Calculated properties

Task: estimate the PBEsol result for the band of the rock of CH3 bonded to N (mixed with the antisymmetric deformation of CH3 bonded to N; the highest in wavenumber of 3 such; 3 modes per cell) at the reacting site after the step Ge-O-H* + Hf(NMe2)4 → Ge-O-Hf(NMe2)3* + HNMe2 (earlier: GeCl4 binds at O-H and loses Cl as HCl, then H2O replaces the grafted group's Cl with OH, releasing HCl (three times)) on α-cristobalite SiO2(101) with 4.9 single silanols per nm² (1.6 nm² cell) (remark: not checked against measurements; the product may have lower forms).
Answer: infrared band strength per cell for out-of-plane polarisation 15 km/mol